r2SCAN+rVV10 predicts that tetragonal (P42/nmc) Hf0.5Zr0.5O2 with Al on 6.25% of the cation sites, compensating vacancies on 1.56% of the O sites and uncompensated vacancies on 1.56% of the O sites (stress-free, one quasi-random Hf15Zr15Al2O62 cell) (remark: not checked against measurements) has a pseudocubic short-axis length of 5.043 Å, a middle pseudocubic lattice parameter of 5.046 Å and a longest edge of the pseudocubic cell of 5.171 Å.
PBE0-D3(BJ)//ωB97X-D3(BJ) predicts that the gas-phase ligand exchange Ru(C2H5)Cp(CO)2 + BH3 → RuHCp(CO)2 + BH2CH2CH3 (remark: not checked against measurements) has an enthalpy change from reactants to products at 298 K of -84.3 kJ/mol.